Simulation summary

Compound  Space group  Theory  Result
TaMoB2  Amm2, no. 38  the Boltzmann equation for a metal (on r²SCAN's electron-phonon coupling, with PBEsol's spin-orbit correction)  mean free path of electrons at 300 K in r2SCAN, with any correction for spin-orbit coupling 6.9 nm; phonon-limited resistivity at 300 K 15.56 μΩ cm; resistivity at 300 K of a square wire 8 nm wide in r2SCAN, with any correction for spin-orbit coupling 22.9 μΩ cm; Drude lifetime of the electrons at 300 K in r2SCAN, with any correction for spin-orbit coupling 9.0 fs; ratio of the highest to the lowest resistivity by direction in r2SCAN, with any correction for spin-orbit coupling 1.62; phonon-limited resistivity at 300 K along the best direction in r2SCAN, with any correction for spin-orbit coupling 13.19 μΩ cm
NaTl-type LiCd  -  phonons alone in r²SCAN, at 300 K  mean free path of electrons at 300 K in r2SCAN, with any correction for spin-orbit coupling 12.8 nm; phonon-limited resistivity at 300 K in r2SCAN, with any correction for spin-orbit coupling 8.28 μΩ cm
YThN2  R-3m, no. 166  the Boltzmann equation for a metal (on r²SCAN's electron-phonon coupling, with PBEsol's spin-orbit correction)  mean free path of electrons at 300 K in r2SCAN, with any correction for spin-orbit coupling 5.5 nm; phonon-limited resistivity at 300 K 29.48 μΩ cm; resistivity at 300 K of a square wire 8 nm wide in r2SCAN, with any correction for spin-orbit coupling 38.5 μΩ cm; Drude lifetime of the electrons at 300 K in r2SCAN, with any correction for spin-orbit coupling 6.4 fs; ratio of the highest to the lowest resistivity by direction in r2SCAN, with any correction for spin-orbit coupling 1.43; phonon-limited resistivity at 300 K along the best direction in r2SCAN, with any correction for spin-orbit coupling 23.61 μΩ cm
CaScPd2  P4/mmm, no. 123  phonons alone in r²SCAN, at 300 K  mean free path of electrons at 300 K in r2SCAN, with any correction for spin-orbit coupling 13.0 nm; phonon-limited resistivity at 300 K in r2SCAN, with any correction for spin-orbit coupling 9.10 μΩ cm
Li3CdTl2  P4/mmm, no. 123  the Boltzmann equation for a metal (on r²SCAN's electron-phonon coupling, with PBEsol's spin-orbit correction)  mean free path of electrons at 300 K in r2SCAN, with any correction for spin-orbit coupling 6.4 nm; phonon-limited resistivity at 300 K in r2SCAN, with any correction for spin-orbit coupling 19.50 μΩ cm; resistivity at 300 K of a square wire 8 nm wide in r2SCAN, with any correction for spin-orbit coupling 25.9 μΩ cm; Drude lifetime of the electrons at 300 K in r2SCAN, with any correction for spin-orbit coupling 5.2 fs; ratio of the highest to the lowest resistivity by direction 1.08; phonon-limited resistivity at 300 K along the best direction 19.03 μΩ cm
Sc2MgCu3  P-3m1, no. 164  phonons alone in r²SCAN, at 300 K  mean free path of electrons at 300 K in r2SCAN, with any correction for spin-orbit coupling 4.9 nm; phonon-limited resistivity at 300 K 30.37 μΩ cm
Ho2Cu4GaSi3  P4mm  phonons alone in r²SCAN, at 300 K  mean free path of electrons at 300 K in r2SCAN, with any correction for spin-orbit coupling 14.5 nm; phonon-limited resistivity at 300 K in r2SCAN, with any correction for spin-orbit coupling 11.11 μΩ cm
Sc6OsSb2  P-62m  the Boltzmann equation for a metal (on r²SCAN's electron-phonon coupling, with PBEsol's spin-orbit correction)  mean free path of electrons at 300 K in r2SCAN, with any correction for spin-orbit coupling 1.2 nm; phonon-limited resistivity at 300 K in r2SCAN, with any correction for spin-orbit coupling 256.60 μΩ cm; resistivity at 300 K of a square wire 8 nm wide in r2SCAN, with any correction for spin-orbit coupling 213.5 μΩ cm; Drude lifetime of the electrons at 300 K 4.87 fs; ratio of the highest to the lowest resistivity by direction in r2SCAN, with any correction for spin-orbit coupling 1.55; phonon-limited resistivity at 300 K along the best direction in r2SCAN, with any correction for spin-orbit coupling 196.19 μΩ cm